Computed values

crystal	symmetry	system	theory	result
MnRh₂Cd₄	P4/mmm, #123	at the lattice parameters of MnRh₂Ga₄	PBEsol	mean density of states in a window of roughly ±0.4 eV centred on EF 0.527 states/eV per atom; GH 55.11 GPa; E_Hill 155.9 GPa; elastic stiffness c11 432.1 GPa; elastic stiffness c12 184.1 GPa; elastic stiffness c13 292.1 GPa
Ti2Cd	P63/mmc	-	MACE-MPA-0 (machine-learned potential)	elastic stiffness c44 37.97 GPa; polycrystalline Poisson's ratio ν (Hill average) 0.294; longitudinal wave velocity of the polycrystalline aggregate 5.295 km/s; transverse elastic wave velocity in the polycrystal 2.861 km/s; θD^el 359.9 K